DFT results

| Crystal | Space group | Case | Theory | Remark | Result |
|---|---|---|---|---|---|
| Sn5TeSe4 | C2/m | holes | HSE06 + SOC | - | thermoelectric power at 300 K and a carrier density of 1e+18 cm⁻³ 163 μV K⁻¹; thermoelectric power at 300 K and a carrier density of 1e+19 cm⁻³ 196 μV K⁻¹; thermoelectric power at 300 K and a carrier density of 1e+20 cm⁻³ 59 μV K⁻¹; thermoelectric power at 300 K and a carrier density of 1e+21 cm⁻³ 39 μV K⁻¹ |
| AgBiOS | No. 129 | p-type carriers | r2SCAN + SOC | The undoped crystal's own electrons and holes change the coefficient by 10 μV/K or more up to 10¹⁸ per cm³ at 600 K and up to 10¹⁹ at 900 K, and the second set's often at heavier doping and lower temperature too. Those values, of which some even have their sign reversed, hang on the gap, and on giving electrons and holes the same relaxation time. r2SCAN usually makes a gap too narrow. HSE06 gives these bands a gap of 1.12 eV | thermoelectric power at 300 K and a carrier density of 1e+18 cm⁻³ 582 μV K⁻¹; thermoelectric power at 300 K and a carrier density of 1e+19 cm⁻³ 385 μV K⁻¹; thermoelectric power at 300 K and a carrier density of 1e+20 cm⁻³ 198 μV K⁻¹; thermoelectric power at 300 K and a carrier density of 1e+21 cm⁻³ 70 μV K⁻¹ |
| zircon-type CaCrO4 | - | p-type carriers | HSE06 + SOC | - | thermoelectric power at 300 K and a carrier density of 1e+18 cm⁻³ 714 μV K⁻¹; thermoelectric power at 300 K and a carrier density of 1e+19 cm⁻³ 516 μV K⁻¹; thermoelectric power at 300 K and a carrier density of 1e+20 cm⁻³ 320 μV K⁻¹; thermoelectric power at 300 K and a carrier density of 1e+21 cm⁻³ 145 μV K⁻¹ |
| C2H18N8O8P2 | P-1 | holes | HSE06 + SOC | - | thermoelectric power at 300 K and a carrier density of 1e+18 cm⁻³ 662 μV K⁻¹; thermoelectric power at 300 K and a carrier density of 1e+19 cm⁻³ 464 μV K⁻¹; thermoelectric power at 300 K and a carrier density of 1e+20 cm⁻³ 266 μV K⁻¹; thermoelectric power at 300 K and a carrier density of 1e+21 cm⁻³ 82 μV K⁻¹ |
| palladium tin silicide Pd5SnSi | No. 123 | electron carriers | r2SCAN + SOC | The undoped crystal's own electrons and holes change the coefficient by 10 μV/K or more up to 10²¹ per cm³ at 300 K, up to 10²¹ at 600 K and up to 10²¹ at 900 K, and the second set's often at heavier doping and lower temperature too. Those values, of which some even have their sign reversed, hang on the overlap, and on giving electrons and holes the same relaxation time | thermoelectric power at 300 K and a carrier density of 1e+18 cm⁻³ 4 μV K⁻¹; thermoelectric power at 300 K and a carrier density of 1e+19 cm⁻³ 4 μV K⁻¹; thermoelectric power at 300 K and a carrier density of 1e+20 cm⁻³ 3 μV K⁻¹; thermoelectric power at 300 K and a carrier density of 1e+21 cm⁻³ -1 μV K⁻¹ |
| lithium platinum hydride Li5Pt2H9 | No. 140 | electron carriers | r2SCAN + SOC | The undoped crystal's own electrons and holes change the coefficient by 10 μV/K or more up to 10¹⁸ per cm³ at 300 K, up to 10¹⁹ at 600 K and up to 10²⁰ at 900 K, and the second set's often at heavier doping and lower temperature too. Those values hang on the gap, and on giving electrons and holes the same relaxation time. r2SCAN usually makes a gap too narrow. HSE06 gives these bands a gap of 0.78 eV | thermoelectric power at 300 K and a carrier density of 1e+18 cm⁻³ -273 μV K⁻¹; thermoelectric power at 300 K and a carrier density of 1e+19 cm⁻³ -196 μV K⁻¹; thermoelectric power at 300 K and a carrier density of 1e+20 cm⁻³ -60 μV K⁻¹ |
| yttrium magnesium aluminum sulfide Y3MgAlS7 | No. 173 | p-type carriers | r2SCAN + SOC | - | thermoelectric power at 300 K and a carrier density of 1e+18 cm⁻³ 509 μV K⁻¹; thermoelectric power at 300 K and a carrier density of 1e+19 cm⁻³ 317 μV K⁻¹; thermoelectric power at 300 K and a carrier density of 1e+20 cm⁻³ 160 μV K⁻¹; thermoelectric power at 300 K and a carrier density of 1e+21 cm⁻³ 43 μV K⁻¹ |
| sodium copper telluride NaCu3Te2 | No. 166 | electron carriers | r2SCAN + SOC | The undoped crystal's own electrons and holes change the coefficient by 10 μV/K or more up to 10¹⁸ per cm³ at 600 K and up to 10¹⁹ at 900 K, and the second set's often at heavier doping and lower temperature too. Those values hang on the gap, and on giving electrons and holes the same relaxation time. r2SCAN usually makes a gap too narrow. HSE06 gives these bands a gap of 0.79 eV | thermoelectric power at 300 K and a carrier density of 1e+18 cm⁻³ -215 μV K⁻¹; thermoelectric power at 300 K and a carrier density of 1e+19 cm⁻³ -77 μV K⁻¹; thermoelectric power at 300 K and a carrier density of 1e+20 cm⁻³ -76 μV K⁻¹ |